Compound & Space group & System & Method & Remark & Isotropic hyperfine interaction with the ²⁹Si nucleus [MHz] & Anisotropic ²⁹Si hyperfine constant b (A∥ = a + 2b) [MHz] \\
\hline
diamond cubic Si & Fd3̄m, No. 227 & substitutional platinum dopant complexed with the lithium interstitial, charge 0, spin 1/2, about C1 symmetry, nucleus: Si with 4 Si at 2.34 to 2.36 Å, 3.81 Å from the atom with the most spin & DD-PBE0 on HSE06 geometries & the ground state is unsure; the isotropic part lacks core polarization & -25.2 & -3.91 \\